* (0001) ScCd3 surface (No. 194), 12.0 Å film: r²SCAN near-Fermi-level density of states (DOS, window half-width ≈ 0.2 eV) 0.511 states/eV per atom
* (100) Nb2CTe surface (No. 44), 4.8 Å film: PBEsol near-Fermi-level density of states (DOS, window half-width ≈ 0.2 eV) 0.615 states/eV per atom
* hexagonal MoP: r²SCAN+rVV10 near-Fermi-level density of states (DOS, window half-width ≈ 0.2 eV) 0.376 states/eV per atom, Fermi-surface average of vF 6.367 10⁵ m/s
* MnFe (No. 221): r²SCAN near-Fermi-level density of states (DOS, window half-width ≈ 0.2 eV) 0.960 states/eV per atom, Fermi-surface average of vF 4.016 10⁵ m/s, spin polarization P close to the Fermi level 42.40 %, maximum spin magnetic moment on a single atom 2.105 Bohr magnetons
* Zr2Si (I4/mcm): RPBE near-Fermi-level density of states (DOS, window half-width ≈ 0.2 eV) 0.498 states/eV per atom
* (010) MnVP2 surface (No. 31), 10.6 Å film: PBE (remark: doubtful) near-Fermi-level density of states (DOS, window half-width ≈ 0.2 eV) 0.834 states/eV per atom
* MnFeNi2 (I-4m2), (100) surface, 7.1 Å film: PBE near-Fermi-level density of states (DOS, window half-width ≈ 0.2 eV) 1.008 states/eV per atom, spin polarization P close to the Fermi level -49.97 %, maximum spin magnetic moment on a single atom 3.846 Bohr magnetons
* (001) Zr2N surface (No. 136), 6.6 Å film: LDA near-Fermi-level density of states (DOS, window half-width ≈ 0.2 eV) 0.962 states/eV per atom